First-principles data

compound  space group  case  functional  remark  electron band mass [m_0]  measured
GaAl₃As₃P  R3m  -  PBEsol  -  0.33  -
ScGaN2  P3m1  +1% biaxial strain in the (11-20) plane  PBE  -  0.21  -
AlGa₂P₃  I4̄m2  -  PBEsol  doubtful  0.36  -
TiO₂ (titanium dioxide)  P3₁21  -  PBE  -  1.19  TiO2 (anatase, I41/amd): electron mass = 1 m_e (approximate)
BaSrTi₂O₆ (BST50)  Fm3̄m  [001]–[110] shear strain: +3.38%  PBE  -  0.58  -
MoWS2Se2  P-6m2  -  PBE  -  0.64  -
ordered MgS₀.₈₇₅Se₀.₁₂₅  P3m1  uniaxial strain ∥ [0001]: +0.5%  PBEsol  -  0.24  -
PbSrTi₂O₆  P4mm  uniaxial strain ∥ [110]: -1.5%  WC  -  0.61  -
orthorhombic germanium monosulfide  -  -  PBEsol  -  0.25  -
Zr₂HfTiO₈  Immm  -  PBEsol  doubtful  1.19  -
WSSe  -  sheet, +3% uniaxial strain in its plane, at right angles to a shortest lattice vector  GLLB-SC  -  0.34  -
InAl₂N₃  Cmc2₁  (001) plane strained biaxially by +1%  GLLB-SC  -  0.28  -